Computed values

Formula	Symmetry	Case	Functional	Remark	Result
HgCd6SeTe6	R3m	-	DFT-r2SCAN	-	hole mass (harmonic mean over directions) 0.173 m_e
Li2BaHfO4	I-42m	-	PBEsol+U	-	hole mass (harmonic mean over directions) 1.394 m_e; shear modulus (Hill average) 29.28 GPa; Young's modulus (Hill average) 77.76 GPa; elastic constant C11 148.6 GPa; elastic constant C12 57.34 GPa
BeHgS2	Pmc21	-	DFT-r2SCAN	-	hole mass (harmonic mean over directions) 0.515 m_e
ZnInAlSeS3	P1	-	DFT-r2SCAN	doubtful	hole mass (harmonic mean over directions) 1.197 m_e
Rb2SiGeH6	Pm	-	N12	-	hole mass (harmonic mean over directions) 1.079 m_e; shear modulus (Hill average) 6.78 GPa; Young's modulus (Hill average) 16.58 GPa; highest zone-centre vibration of the computed cell 1973 cm⁻¹; energy of mixing from RbSiH3 and RbGeH3 in the P21/m structure 0.161 meV/atom; Poisson's ratio (Hill average) 0.224
In2Ga2SeS3	Pm	-	r2SCAN+SOC	-	hole mass (harmonic mean over directions) 0.730 m_e; energy of mixing from InGaS2 and InGaSe2 in the P21/m structure 7.095 meV/atom
In2GaAl2N5	R3m	-	DFT-r2SCAN	-	hole mass (harmonic mean over directions) 0.446 m_e
Al2SiS	I-42d	-	TASK	-	hole mass (harmonic mean over directions) 0.597 m_e
Ag2ZnSiSe2S2	C2	-	DFT-HSE06	-	hole mass (harmonic mean over directions) 0.841 m_e; energy of mixing from Ag2ZnSiSe4 and Ag2ZnSiS4 in the I-4 structure 5.646 meV/atom
BaSrC2O6	Pm	-	DFT (LDA)	-	hole mass (harmonic mean over directions) 2.086 m_e; energy of mixing from BaCO3 and SrCO3 in the P21/m structure 10.06 meV/atom
CaInSiH	P3m1	-	DFT (LDA)	doubtful: the gap is so narrow that the bands may be inverted	hole mass (harmonic mean over directions) 0.350 m_e
AsSeCl	P21/m	-	optB88-vdW	-	hole mass (harmonic mean over directions) 1.580 m_e
BeCdGeTe4	I-4	-	DFT-PBEsol	-	hole mass (harmonic mean over directions) 0.193 m_e
MgCdSn2P2As2	P1	-	DFT (LDA)	-	hole mass (harmonic mean over directions) 0.124 m_e; energy of mixing from MgSnPAs and CdSnPAs in the Cc structure -0.381 meV/atom
Ba2Cd4P2SbAs	I4mm	-	DFT-r2SCAN	-	hole mass (harmonic mean over directions) 0.342 m_e
strontium hexafluorozirconate (SrZrF6)	Fm-3m	-	DFT-PBEsol	doubtful	hole mass (harmonic mean over directions) 5.896 m_e
CaCAs2	R-3m	-	MS2	-	hole mass (harmonic mean over directions) 0.251 m_e
CsRbH4N2	Pm	-	rMS-RPBEl	doubtful	hole mass (harmonic mean over directions) 1.896 m_e
Ti2Rh2BiAs	P-4m2	-	DFT-r2SCAN	-	hole mass (harmonic mean over directions) 0.561 m_e
BeAg2HfTe3Se	P1	-	DFT-r2SCAN	-	hole mass (harmonic mean over directions) 0.639 m_e
Sn4SSe2Te	Pmm2	-	TASK	doubtful: the gap is so narrow that the bands may be inverted	hole mass (harmonic mean over directions) 0.093 m_e
PtMnS4	P2/m	-	r2SCAN+rVV10	not the ground state; doubtful: the gap is so narrow that the bands may be inverted	hole mass (harmonic mean over directions) 1.006 m_e
Ca4ZnSe5	I-4m2	-	DFT-PBEsol	-	hole mass (harmonic mean over directions) 1.465 m_e; shear modulus (Hill average) 4.84 GPa; Young's modulus (Hill average) 13.92 GPa; elastic constant C11 52.54 GPa; elastic constant C12 23.19 GPa
CdSbCl	P21/m	-	optB88-vdW	-	hole mass (harmonic mean over directions) 0.621 m_e; shear modulus (Hill average) 10.98 GPa; Young's modulus (Hill average) 28.56 GPa; Poisson's ratio (Hill average) 0.300
calcium chloride iodide (CaICl)	C2/m	-	vdW-DF3-opt1	doubtful	hole mass (harmonic mean over directions) 0.967 m_e
Al4SeS5	P1	-	AM05	-	hole mass (harmonic mean over directions) 1.526 m_e; energy of mixing from Al2Se3 and Al2S3 in the Cc structure 1.412 meV/atom
BaCaOS	P63mc	-	DFT-r2SCAN	doubtful	hole mass (harmonic mean over directions) 2.916 m_e
Cd4MgSeTe4	I-4m2	-	DFT-PBEsol	-	hole mass (harmonic mean over directions) 0.203 m_e; shear modulus (Hill average) 13.66 GPa; Young's modulus (Hill average) 36.97 GPa; elastic constant C11 65.00 GPa; elastic constant C12 25.41 GPa
Zr2Co2BiSb	P-4m2	(1,1) superlattice	PBEsol+U	doubtful	hole mass (harmonic mean over directions) 0.481 m_e
Ag2CdSiTe4	I-42m	-	DFT-PBEsol	doubtful: the gap is so narrow that the bands may be inverted	hole mass (harmonic mean over directions) 0.093 m_e
RbAcS2	P63/mmc	-	DFT-r2SCAN	-	hole mass (harmonic mean over directions) 2.369 m_e
AgZn2AlSe4	I-42m	-	DFT-r2SCAN	-	hole mass (harmonic mean over directions) 0.400 m_e